Simulation summary

C5H9N2O4P (space group P21) | r2SCAN+rVV10 | conduction-band effective mass along b: 3.1 mₑ
Sr2YMnS5 (space group Cmc21) | r²SCAN | electron mass parallel to the c-axis: 1.9 mₑ | conduction-band effective mass along a: 2.8 mₑ | conduction-band effective mass along b: 6.7 mₑ
TlCdCrF6 (space group Imma) | r2SCAN+U | conduction-band effective mass along a: 0.78 mₑ
Y4(Te4O10)(SO4)4 (space group P-1) | r²SCAN | electron mass parallel to the c-axis: 0.51 mₑ | electron effective mass along a direction 2° from [100]: 4.5 mₑ | effective electron mass along b*: 21 mₑ
CuZnP2O7 (space group C2) | r²SCAN | conduction-band effective mass along b: 5.8 mₑ | electron mass 18° off the [101] direction: 8.9 mₑ
Cs3W2Cl9 (space group P63/mmc) | r2SCAN+U+rVV10 | ab-plane effective electron mass: 5.9 mₑ | electron mass parallel to the c-axis: 13 mₑ
magnesium zirconate (space group R-3) | r²SCAN | ab-plane effective electron mass: 2.8 mₑ | electron mass parallel to the c-axis: 8.6 mₑ
TlBr2F (space group C2/m) | r2SCAN+rVV10 | conduction-band effective mass along b: 0.46 mₑ | electron mass 6° off the c-axis: 0.53 mₑ | mn* at 6° to the bc-plane normal: 0.67 mₑ
tetragonal potassium hexafluoroantimonate (space group P42/mcm) | r²SCAN | ab-plane effective electron mass: 0.91 mₑ | electron mass parallel to the c-axis: 0.97 mₑ
GeSe (space group Cmcm) | r2SCAN+rVV10 | conduction-band effective mass along b: 0.10 mₑ | conduction-band effective mass along a: 1.3 mₑ | electron mass parallel to the c-axis: 1.6 mₑ
Na4PbGe2Te6 (space group C2) | r2SCAN+rVV10 | effective mass of electrons at an angle of 6° to the normal of the ab plane: 0.84 mₑ | me* perpendicular to that axis: 0.42 mₑ
RuSe2Br6 (space group C2/m) | r2SCAN+rVV10 | electron mass 15° off the [101] direction: 0.60 mₑ | conduction-band effective mass along b: 1.6 mₑ | electron mass 31° off the c-axis: 7.0 mₑ
ordered Cs0.5K0.5Se0.5S0.5 (space group P3m1) | r2SCAN+rVV10 | ab-plane effective electron mass: 0.99 mₑ | electron mass parallel to the c-axis: 0.21 mₑ
BaPd2F6 (space group I4/mmm) | r²SCAN | ab-plane effective electron mass: 1.2 mₑ
Sr2Zn2O2TeSe (space group P3m1) | r²SCAN | ab-plane effective electron mass: 0.18 mₑ | electron mass parallel to the c-axis: 0.60 mₑ
CaAu2(SO4)4 (space group C2/m) | r²SCAN | effective mass of electrons at an angle of 16° to the normal of the ab plane: 9.9 mₑ | conduction-band effective mass along b: 14 mₑ
KBaSbO4 (space group I4mm) | r²SCAN | ab-plane effective electron mass: 0.48 mₑ | electron mass parallel to the c-axis: 0.85 mₑ
RaV2F6 (space group P-31m) | r2SCAN+U | ab-plane effective electron mass: 0.52 mₑ | electron mass parallel to the c-axis: 0.56 mₑ
Na2Ni2FeO6 (space group C2/m) | r2SCAN+U | conduction-band effective mass along b: 8.3 mₑ | electron effective mass along a direction 6° from [100]: 12 mₑ
Rb4Np3PuS8 (space group R-3m) | r2SCAN+rVV10 | ab-plane effective electron mass: 6.0 mₑ
PaHS2 (space group R3m) | r2SCAN+rVV10 | ab-plane effective electron mass: 3.5 mₑ
KSrPSe4 (space group P21/m) | r2SCAN+rVV10 | conduction-band effective mass along b: 0.52 mₑ | electron mass 9° off the c-axis: 0.86 mₑ | mn* at 9° to the bc-plane normal: 1.6 mₑ
CaSbO2I (space group P21/m) | r²SCAN | conduction-band effective mass along b: 0.58 mₑ | electron mass 13° off the [10−1] direction: 0.67 mₑ | electron mass 10° off the [101] direction: 4.4 mₑ
Cu2(PO4)F (space group C2/c) | r²SCAN | conduction-band effective mass along b: 12 mₑ | electron effective mass along a direction 7° from [100]: 46 mₑ
C34H24Cl2O6 (space group P-1) | r2SCAN+rVV10 | electron mass 2° off the [1−11] direction: 2.1 mₑ | electron mass 20° off the [1−1−1] direction: 38 mₑ
CsRbZn2As2 (space group P-3m1) | r2SCAN+rVV10 | ab-plane effective electron mass: 0.10 mₑ | electron mass parallel to the c-axis: 0.34 mₑ
ZnGa3ON3 (space group P1) | r²SCAN | electron mass 20° off the c-axis: 0.19 mₑ | effective mass of electrons (10° from the normal to the a–c plane): 0.20 mₑ | electron effective mass along a direction 22° from [100]: 0.20 mₑ
Cs2Sb (space group Pnma) | r2SCAN+rVV10 | conduction-band effective mass along b: 0.37 mₑ | electron mass parallel to the c-axis: 0.41 mₑ | conduction-band effective mass along a: 0.84 mₑ
Cs3BSe3O12 (space group P21/c) | r²SCAN | conduction-band effective mass along b: 0.96 mₑ | electron mass 2° off the c-axis: 1.1 mₑ | mn* at 2° to the bc-plane normal: 1.2 mₑ
Co3Sb4O6F6 (space group R3) | r2SCAN+U | ab-plane effective electron mass: 0.60 mₑ | electron mass parallel to the c-axis: 0.60 mₑ
AcTeCl (space group P4/nmm) | r2SCAN+rVV10 | ab-plane effective electron mass: 0.31 mₑ | electron mass parallel to the c-axis: 0.76 mₑ
Cs5Br4F (space group I4) | r2SCAN+rVV10 | ab-plane effective electron mass: 0.41 mₑ | electron mass parallel to the c-axis: 0.38 mₑ